* zeta-Nb₂O₅, Cl substitutional on O, on the 8f site with 2 Nb neighbours at a mean 1.94 Å: r²SCAN with HSE06 band edges + a polaron self-interaction correction (remark: such peaks were too low in GaN; this method missed its lab check on levels) photoluminescence peak energy for radiative recombination of a valence-band hole with the defect in charge state 0 2.93 eV
* rutile TiO₂, Pb substitutional on Ti: r²SCAN with HSE06 band edges (remark: such peaks were too low in GaN) photoluminescence peak energy for radiative recombination of a valence-band hole with the defect in charge state -2 1.75 eV
* molybdenite (MoS₂) [No. 194], Cl substitutional on S: r²SCAN+rVV10 with HSE06 band edges (remark: such peaks were too low in GaN; this method missed its lab check on levels) photoluminescence peak energy for radiative recombination of a valence-band hole with the defect in charge state 0 0.81 eV
* MgO [Fm-3m], interstitial Zn: r²SCAN with HSE06 band edges (remark: a lower state may be missing; such peaks were too low in GaN) photoluminescence peak energy for radiative recombination of a valence-band hole with the defect in charge state +1 3.20 eV
* 3C-SiC, Fe substitutional on Si: r²SCAN with HSE06 band edges (remark: such peaks were too low in GaN; this method missed its lab check on levels) vertical emission energy for radiative electron capture by the +1 state 0.98 eV
* HfO₂ (hafnium oxide) [No. 29], Na substitutional on Hf: r²SCAN with HSE06 band edges + a polaron self-interaction correction (remark: a charge may not be stable; such peaks were too low in GaN) vertical emission energy for radiative electron capture by the -2 state 3.31 eV
* zinc blende Ge₀.₅Si₀.₅ [No. 216], La substitutional on Ge: r²SCAN with HSE06 band edges (remark: not converged with the cell's size; a charge may not be stable; such peaks were too low in GaN; this method missed its lab check on levels) vertical emission energy for radiative electron capture by the 0 state 0.47 eV
* CaF₂ (calcium fluoride) [No. 225], Cl substitutional on F: r²SCAN with HSE06 band edges (remark: the carriers may be the host's own; a charge may not be stable; such peaks were too low in GaN) vertical emission energy for radiative electron capture by the +1 state 5.78 eV